First-principles data

L10 PtNi, niobium-on-nickel substitution, 1-in-16 replacement
functional: GGA-PBEsol
electronic density of states near the Fermi level (within about 0.4 eV): 1.437 states/eV per atom
spin polarization around the Fermi energy: -32.29 %
total magnetization of the cell: 12.7 Bohr magnetons
maximum site-projected spin moment: 0.658 Bohr magnetons

Y₅Si₃ in P6₃/mcm
functional: HSEsol
electronic density of states near the Fermi level (within about 0.4 eV): 0.431 states/eV per atom

Ni₃RuLa₂Si₄ in P4̄m2
functional: BEEF-vdW
electronic density of states near the Fermi level (within about 0.4 eV): 0.521 states/eV per atom

TiHfAsP in P6₃mc, neutral vacant arsenic site, 32-atom host supercell
functional: optB88-vdW
electronic density of states near the Fermi level (within about 0.4 eV): 0.454 states/eV per atom

SnRh₅ in Cmmm, neutral vacant tin site, 36-atom host supercell
functional: r2SCAN+D3(BJ)-ATM
electronic density of states near the Fermi level (within about 0.4 eV): 1.202 states/eV per atom

Ni₄TiZrHfP₄ in Pm
functional: HSE
remark: doubtful: the average over energy may be far from the value at the Fermi level itself, and can even change the other way
electronic density of states near the Fermi level (within about 0.4 eV): 0.189 states/eV per atom

La₄Si₃ in I4̄3d, neutral vacant lanthanum site, 28-atom host supercell
functional: r²SCAN
electronic density of states near the Fermi level (within about 0.4 eV): 0.660 states/eV per atom

RhPd3 in Pm-3m
functional: DFT-LDA
electronic density of states near the Fermi level (within about 0.4 eV): 1.702 states/eV per atom

Pd4AuIn3 in P4/mmm, neutral Au-on-Pd antisite, 32-atom cell
functional: rMS-RPBEl
electronic density of states near the Fermi level (within about 0.4 eV): 0.357 states/eV per atom

HgSn₂SeTe₂ in C2
functional: GGA-PBEsol
electronic density of states near the Fermi level (within about 0.4 eV): 0.391 states/eV per atom

ScTi2Fe3 in P4/mmm
functional: r2SCAN+rVV10
electronic density of states near the Fermi level (within about 0.4 eV): 0.687 states/eV per atom

VIr8 in I4/mmm
functional: vdW-DF3-opt1
electronic density of states near the Fermi level (within about 0.4 eV): 0.899 states/eV per atom

Sr2ScPd7P3 in I-4m2, neutral P vacancy (4-fold site), 26-atom cell
functional: r2SCAN+SOC
electronic density of states near the Fermi level (within about 0.4 eV): 0.408 states/eV per atom

V₂UO₆ in P3̄1m, neutral krypton interstitial, 27-atom host supercell
functional: r²SCAN
remark: doubtful
electronic density of states near the Fermi level (within about 0.4 eV): 0.316 states/eV per atom
spin polarization around the Fermi energy: 64.57 %

TiHf₅C₃N₃ in P3m1
functional: optPBE-vdW
electronic density of states near the Fermi level (within about 0.4 eV): 0.255 states/eV per atom

ZnAgYLa in P4mm
functional: rev-vdW-DF2
electronic density of states near the Fermi level (within about 0.4 eV): 0.939 states/eV per atom